Simulation summary

When an isolated slab with 6 metal-atom layers built from bulk non-polar Pbcn Hf$_{0.5}$Zr$_{0.5}$O$_{2}$ in the (100) orientation (indexed with a = 4.9 Å, b = 5.7 Å, c = 5.2 Å, Hf and Zr on alternating planes, each surface with 1 × (2 F in place of one O) per 30 Å²) is calculated with one-shot HSE06 on r2SCAN+rVV10 orbitals and geometries (remark: not checked against measurements; the bare film is only metastable), the formation energy of the F-substituted slab from the clean slab and HF with loss of H$_{2}$O, per O replaced by 2 F (negative if favourable) is -2.731 eV and the ionisation potential shift relative to the clean slab (measured from the bulk valence band maximum, averaged over the two faces) is 0.76 eV.